Computed values

We ran LAK on Ge3Sn (Fm-3m) and found that its atomic volume is 22 Å³/atom.
When hexagonal HfZrCu2Ga2 (P-6m2, No. 187) is calculated with BEEF-vdW, the atomic volume is 17 Å³/atom.
We ran PET-OMat-S (machine-learned potential) on tetragonal Ta4Re3 (I4/mmm, No. 139) and found that its atomic volume is 17 Å³/atom.
When Kr (Fm-3m) is calculated with PET-OMat-S+D3(BJ) (machine-learned potential), the atomic volume is 52 Å³/atom.
When monoclinic Co2Cu5Ni5 (C2/m, No. 12) (biaxially strained by +1.5% in the (001) plane) is calculated with r2SCAN meta-GGA, the atomic volume is 11 Å³/atom.
We ran r2SCAN meta-GGA on Ni4AgAl3 (P4/mmm) and found that its atomic volume is 12 Å³/atom.
When trigonal BaPbAu2As2 (P-3m1, No. 164) is calculated with r2SCAN meta-GGA, the atomic volume is 26 Å³/atom.
We ran HSEsol on monoclinic CoFe8Pt3 (P2/m, No. 10) and found that its atomic volume is 13 Å³/atom.